Calculated properties

We ran HSE06 on near-interface V_O in a HfO₂/SiO₂/Si(001) heterostructure (0.4 Å into a-SiO₂ from interface 3, where SiO₂ meets HfO₂ (second interface), neighbours: 2 Hf, 1 Si) (remark: one site in one model; one charge is only metastable; not converged with the cell's size; this method missed its lab check) and found that its transition level above valence band of Si (+2/0) is -0.23 eV, its transition level below conduction band of Si (+2/0) is 1.35 eV, its transition level above valence band of amorphous HfO2 (+2/0) is 2.99 eV, its transition level below conduction band of amorphous HfO2 (+2/0) is 2.56 eV, its transition level above valence band of amorphous SiO2 (+2/0) is 3.62 eV and its transition level below conduction band of amorphous SiO2 (+2/0) is 3.85 eV.
We ran r2SCAN on N on Si's site near the interface of nitrided SiO2 on Si(001) (2.6 Å into the Si from interface 1) (remark: one site in one model; includes a wider rearrangement of the stack; the same calculation in HSE06 missed its lab check) and found that its transition level above valence band of Si (0/-1) is 0.27 eV.
When P on Si's site with added H near the interface of HfO2 on Si(001) (0.4 Å into the Si from interface 1, the upper (001) face of Si against HfO2) is calculated with r2SCAN (remark: one site in one model; the passivant doesn't stay bonded at the defect; includes a wider rearrangement of the stack; the same calculation in HSE06 missed its lab check), the transition level above valence band of Si (+2/0) is 0.03 eV.
When missing O atom near the interface of a Si₂N₂O film on Si(001) (at a depth of 0.3 Å in amorphous Si₂N₂O from interface 1, 2-fold coordinated by Si) is calculated with HSE06 (remark: one site in one model; a metastable level; the carrier is trapped on other atoms nearby; not converged with the cell's size; this method missed its lab check), the transition level above valence band of Si (+2/+1) is 0.40 eV, the transition level below conduction band of Si (+2/+1) is 0.73 eV, the transition level above valence band of amorphous Si2N2O (+2/+1) is 1.91 eV and the transition level below conduction band of amorphous Si2N2O (+2/+1) is 3.10 eV.
When 2 added H at a regular Si-Si bond near the Si₄O₅N₂/Si(001) interface (d_int = 0.1 Å (in a-Si₄O₅N₂, from interface #2)) is calculated with HISS (remark: one site in one model; one charge is only metastable; the passivant doesn't stay bonded at the defect; the defect moves or rebonds away from this site; the same calculation in HSE06 missed its lab check), the transition level above valence band of Si (+2/0) is -0.04 eV.
We ran TASK on near-interface V_O in a Hf₀.₅Zr₀.₅O₂/SiO₂/Si(001) heterostructure (interface 2: first SiO₂/Hf₀.₅Zr₀.₅O₂ interface, depth in amorphous Hf₀.₅Zr₀.₅O₂: 1.7 Å, nearest neighbors of site: 3 Hf) (remark: one site in one model; not converged with the cell's size; a lower structure may be missing; the same calculation in HSE06 missed its lab check) and found that its transition level above valence band of Si (+2/0) is 0.39 eV.
When near-interface V_O in a ZrO₂/SiO₂/Si(001) heterostructure (0.1 Å into amorphous SiO₂ from interface 3 (second SiO₂/ZrO₂ interface), site bonded to 3 Zr) is calculated with HISS (remark: one site in one model; the same calculation in HSE06 missed its lab check), the transition level above valence band of Si (+1/0) is 0.60 eV.
We ran HSE06 on an N vacancy near the interface of Si3N4 on Si(001) (2.3 Å into the amorphous Si3N4 from interface 2, at a site bonded to 3 Si) (remark: one site in one model; includes a wider rearrangement of the stack; the carrier is trapped on other atoms nearby; its rebonding leaves an atom further out short of a bond; this method missed its lab check) and found that its transition level above valence band of Si (+1/0) is 0.74 eV, its transition level below conduction band of Si (+1/0) is 0.38 eV, its transition level above valence band of amorphous Si3N4 (+1/0) is 2.23 eV, its transition level below conduction band of amorphous Si3N4 (+1/0) is 2.21 eV, its transition level above valence band of Si (0/-1) is 0.86 eV and its transition level below conduction band of Si (0/-1) is 0.26 eV.
We ran HSE06 on V_Si near the Al₂O₃/Si(001) interface (3.0 Å into the Si from interface 2, the lower (001) face of Si against Al2O3, at a site bonded to 4 Si) (remark: one site in one model; a metastable level; includes a wider rearrangement of the stack; not converged with the cell's size; an unsure charge correction; this method missed its lab check) and found that its transition level above valence band of Si (-3/-4) is 1.02 eV, its transition level below conduction band of Si (-3/-4) is 0.11 eV, its transition level above valence band of amorphous Al2O3 (-3/-4) is 4.43 eV and its transition level below conduction band of amorphous Al2O3 (-3/-4) is 1.00 eV.